DFT results

Task: estimate the r2SCAN result for Ga₃In₂P₃S₃ in Pmm2.
Answer: average electron effective mass 0.18 m0

Q: What does PET-MAD-S 1.6+D3(BJ) (machine-learned potential) give for the (100) surface plane of HgS₂Tl₄ in P-1 (11.6 Å slab)?
A: The γ_surf is 0.3 J/m^2.

Task: estimate the PBEsol result for AgAuSr in P-6m2.
Answer: average volume per atom 25 A^3/atom

Task: estimate the SevenNet-0 (machine-learned potential) result for Mg substituting for Ga (site 1 of 4) in Ga4N2PAs in Pm (1 in 16).
Answer: energy of substitution -0.3 eV